Q: What does r2SCAN molecular dynamics give for one impact of a neutral 25 eV Ne atom on Si(100)-2×1 fully covered by F-Si-Si-F dimers (incident along the normal, on a line that passes 1.31 Å from Si 2.5 Å below the top and 0.63 Å from Si 3.9 Å below the top, slab at 0 K, depths below the host's highest atom, negative above it) (remark: one trajectory, not a mean)?
A: The slab kinetic energy at 0.8 fs is 0.00 eV, the slab kinetic energy at 5 fs is 0.00 eV, the slab kinetic energy at 9.3 fs is 0.00 eV, the slab kinetic energy at 13.5 fs is 0.02 eV, the slab kinetic energy at 17.7 fs is 0.05 eV and the slab kinetic energy at 22 fs is 0.06 eV.